## SnSi<sub>3</sub>C<sub>4</sub> (P-43m), Ga atom occupying a Sn lattice site, 1 in every 4 substituted
revPBE results
ΔE<sub>sub</sub>: -0.08 eV

## Sn2Si4C5Ge (Cm), Sb substituting for Si (site 1 of 4), 1 in 12
DFT-PBEsol results
ΔE<sub>sub</sub>: 3.23 eV

## InSbTe<sub>3</sub> (C2/m), sheet, number of layers: 2
r²SCAN+rVV10 results
WF: 5.05 eV

## Au<sub>2</sub>ClBr (I4<sub>1</sub>md), neutral Au-on-Cl antisite defect, in-plane strain: -2.4% biaxial, plane: (001), cell size: 32 atoms, μ<sub>i</sub> = μ<sub>i</sub>(pure element)
PET-OMat-S (machine-learned potential) results
formation enthalpy: 2.04 eV

## Ti<sub>3</sub>AgS<sub>3</sub>(0001) surface (P6<sub>3</sub>/mmc), t<sub>film</sub> = 4.5 Å
DFT (LDA) results
density of electronic states g(E) within roughly 0.2 eV on either side of the Fermi level: 0.876 states/eV per atom

## anti-Ruddlesden–Popper Ca<sub>4</sub>Bi<sub>2</sub>O(100) surface, t<sub>film</sub> = 4.7 Å
DFT (r2SCAN) results
ionization potential: 3.33 eV

## InAlO<sub>3</sub> (R32)
r²SCAN+D3(BJ) results
volume per atom: 10.5 Å^3/atom

## AlBP<sub>2</sub>(11-20) surface (P3m1), t<sub>film</sub> = 3.5 Å
HSE06@PBE results
calculated E<sub>g</sub> (direct): 1.992 eV

## SrCl<sub>2</sub> (strontium chloride) (Pnnm), (010) surface plane, t<sub>film</sub> = 16.6 Å
r²SCAN+D3(BJ) results
ionization potential: 7.88 eV

## SnC (tin carbide) (P6<sub>3</sub>mc), neutral C vacancy defect (site 2 of 2), 32-atom host supercell, C-rich regime
PET-OMat-S (machine-learned potential) results
formation enthalpy: 0.19 eV

## hcp cadmium(0001) surface, t<sub>film</sub> = 13.2 Å
DFT-PBEsol results
WF: 3.76 eV
measured: Cd (P63/mmc): work function 4.22 eV (relatively uncertain, contact potential difference)

## InGaPSb (P3m1), (11-20) surface, 6.3 Å film
DFT-PBEsol results
calculated E<sub>g</sub> (direct): 1.055 eV

## ZrCl2, sheet
HSE06@PBE results
EA: 2.46 eV

## SnSSe (P2/m)
PBE0 results
calculated E<sub>g</sub> (direct): 2.347 eV

## InGa<sub>2</sub>AsSb<sub>2</sub> (P3m1), neutral As-on-Ga antisite defect (next to 4 Sb), 24-atom cell, chemical potentials of the pure elements
DFT-PBEsol results
remark: doubtful
formation enthalpy: 1.26 eV

## Ba<sub>2</sub>SrPt<sub>3</sub>Sb<sub>3</sub> (R32)
LDA+SOC results
calculated bandgap energy: 0.00 eV